amorphous SiO₂ with an amorphous Hf₀.₅Zr₀.₅O₂ overlayer, O atom (bonded to 3 Hf at 1.99 to 2.27 Å; 3.3 Å from the defect's centre; 4.3 Å into the amorphous Hf0.5Zr0.5O2 from the interface) at interstitial H (charge -2; spin moment 1 μB; 4.5 Å into the amorphous Hf0.5Zr0.5O2 from the interface) in a stack
functional: r²SCAN ΔSCF on HSE06 geometries
remark: atoms' shifts narrowly missed their lab check; one small model of the interface; the mean of any spin-split line; includes a wider rearrangement of the stack
core-level O 1s binding-energy shift (relative to the same atom without the defect): -0.33 eV

amorphous HfO2 on amorphous SiO2, added O atom (bonded to 4 Hf at 2.09 to 2.29 Å; 1.8 Å into the amorphous HfO2 from the interface) at interstitial O (charge 0; 1.8 Å into the amorphous HfO2 from the interface) in a stack
functional: r²SCAN ΔSCF on HSE06 geometries
remark: atoms' shifts narrowly missed their lab check; one small model of the interface; includes a wider rearrangement of the stack; atoms move off their sites
core-level O 1s binding-energy shift (relative to the mean line inside the amorphous HfO2 without the defect): 0.42 eV

amorphous In-Ga oxide (In:Ga = 1:5), O atom (neighbours Ga at 1.86 Å (which has 4 O), Ga at 2.00 Å (5 O), Ga at 2.05 Å (5 O), In at 2.42 Å (6 O); 2.88 Å from the defect) at interstitial H (charge -1; as H on metal; nearest metals Ga at 1.9 Å, In at 1.9 Å, Ga at 3.0 Å, Ga at 3.2 Å and Ga at 3.5 Å)
functional: LAK ΔSCF on r²SCAN geometries
remark: not checked against measurements; a learned potential made the glass; usually not the lowest form at this charge; without the cell's charged background, about 0.2 eV higher per unit of positive charge
core-level O 1s binding-energy shift (relative to its element's mean in the defect-free film): 0.55 eV

amorphous Al₂O₃ with an amorphous ZrO₂ overlayer, O atom (bonded to 3 Zr at 2.06 to 2.15 Å; 2.4 Å from the defect's centre; 1.2 Å into the amorphous ZrO2 from the interface) at an O vacancy (charge 0; 0.9 Å into the amorphous Al2O3 from the interface) in a stack
functional: r²SCAN ΔSCF on HSE06 geometries
remark: atoms' shifts narrowly missed their lab check; one small model of the interface; includes a wider rearrangement of the stack
core-level O 1s binding-energy shift (relative to the same atom without the defect): 0.53 eV

amorphous ternary oxide containing gallium and zinc in a mole ratio of 1 to 1, O atom (of a hydroxyl; neighbours Zn at 1.99 Å (which has 4 O), Zn at 2.03 Å (4 O), Zn at 2.10 Å (4 O); H at 1.007 Å; 1.01 Å from the defect) at interstitial H (charge -1; as a hydroxyl; nearest metals Zn at 2.4 Å, Zn at 2.4 Å, Zn at 2.5 Å, Zn at 2.6 Å and Ga at 2.7 Å)
functional: r²SCAN ΔSCF
remark: a learned potential made the glass; metals trap two of the electrons; includes a lasting rearrangement of the glass; without the cell's charged background, about 0.2 eV higher per unit of positive charge
core-level O 1s binding-energy shift (relative to its element's mean in the defect-free film): 0.86 eV

bare diamond(100), with symmetric dimers (2×1), O atom (in C5H7O2; bonded to 2 C) of reacted acetylacetone (enol) (split into C5H7O2 (on C) and H (on C)), coverage 0.99 per nm²
functional: PBEsol ΔSCF on r²SCAN+rVV10 geometries
remark: not checked against measurements; other products may be lower
core-level O 1s binding-energy shift (relative to O bonded to C in gaseous Hacac): 0.20 eV

ordered Hf₀.₅Zr₀.₅O₂ [Pc], complex formed by a substitutional La impurity at the Zr site and a substitutional Ta impurity at the Hf site, polar orthorhombic phase, Hf and Zr in alternate (001) planes, charge 0, atom: O with 1 Ta at 1.93 Å, 1 Zr at 2.13 Å and 1 La at 2.25 Å, 1.9 Å from the defect
functional: r²SCAN ΔSCF
remark: such values missed their lab check
core-level O 1s binding-energy shift (relative to the same site in the perfect crystal): 0.10 eV
core-level O 1s binding-energy shift (relative to the mean over O's sites in the perfect crystal): -0.12 eV
initial-state part of the O 1s shift (relative to the same site in the perfect crystal): 0.10 eV
final-state (screening) part of the O 1s shift (relative to the same site in the perfect crystal): 0.00 eV

amorphous HfO₂ surface at a coverage of 6.7 F atoms per nm², O atom (bonded to 2 H, and to Hf of the surface; donating an H bond to F) of intact adsorbed H2O, coverage 0.84 per nm²
functional: PBEsol ΔSCF on r²SCAN+rVV10 geometries
remark: not checked against measurements; one small patch, and a learned potential made the glass; the surface is metastable, as it has a lower form; a bond of the surface opens
core-level O 1s binding-energy shift (relative to O bonded to 2 H in gaseous H2O): 0.07 eV